First-principles data

We ran CCSD(T)//ωB97X-D3(BJ) on the gas-phase dissociative ionization e⁻ + SbMe2(iPr) → SbMe2 + iPr⁺ + 2 e⁻ (remark: not checked against measurements) and found that its thermodynamic threshold energy at 0 K is 9.69 eV. We ran r2SCAN+rVV10 with spin–orbit coupling on interstitial Mn inside the layer in free-standing monolayer 2H-WSe2 (remark: the same atoms are lower as another defect; such values missed their lab check) and found that its (0/+1) thermodynamic transition level above the valence band edge is 0.26 eV, its (0/+1) thermodynamic transition level below the conduction band edge is 1.15 eV, its absolute (+1/0) transition level (vacuum level = 0) is -4.83 eV, its (-1/0) thermodynamic transition level above the valence band edge is 1.38 eV, its (-1/0) thermodynamic transition level below the conduction band edge is 0.03 eV and its absolute (0/-1) transition level (vacuum level = 0) is -3.71 eV.